* dissociative attachment of a free electron to RhOI₂ (gas phase, products RhI₂⁻ and O): ωB97M-V//ωB97X-D3(BJ) (remark: not checked against measurements; unsure, as CCSD(T) disagrees) thermodynamic energy threshold E_thr at 0 K -0.42 eV